First-principles data

crystal  symmetry  system  functional  remark  ΔE_f [eV per atom]
Ba8Pt3S  R-3m  -  PBEsol  -  -0.78
In4AlSb5  I-4m2  -  PBEsol  -  -0.07
MoZrSe4  Cm, #8  atomically thin sheet, 1L  rVV10  -  -0.73
Bi2AuCa  I4/mmm, #139  -  PET-OMAD-S (machine-learned potential)  -  -0.50
Sn3Rh4Y2Mg2Si  Cm, #8  -  BEEF-vdW  doubtful: it includes the strain energy of another functional's geometry  -0.68
Ni9Si2Sb  P4/mmm, #123  -  PET-OMat-S (machine-learned potential)  -  -0.33
AuPd2Ca4  R-3m, #166  -  r2SCAN+SOC  -  -0.64
HfZr5Si3  Amm2  -  PET-MAD-S 1.6 (machine-learned potential)  -  -0.77